Sn₄In₄AgCu [Amm2]
functional: SOGGA
remark: doubtful: the cell and its end members may not have kept one structure
ΔH_mix relative to AgIn₂Sn₂ (Fmm2) and CuIn₂Sn₂ (Fmm2): 11.18 meV per atom